{"formula": "AcNiGe", "sg": "P4/nmm", "case": "(001) surface, no spin", "xc": "DFT (PBEsol)", "specific surface energy [J/m^2]": 0.44}
{"formula": "Ge₃Ni₂Rh", "sg": "Cmmm", "case": "(021) slab, spin polarization neglected", "xc": "r2SCAN meta-GGA", "specific surface energy [J/m^2]": 1.37}
{"formula": "Cd₄In₄IrLi₃Pd₄", "sg": "P4̄3m", "case": "(221) slab", "xc": "r²SCAN+rVV10", "specific surface energy [J/m^2]": 1.26}
{"formula": "ZnAlAsTe", "sg": "Pmn21", "case": "(100) surface", "xc": "r2SCAN meta-GGA", "specific surface energy [J/m^2]": 0.47}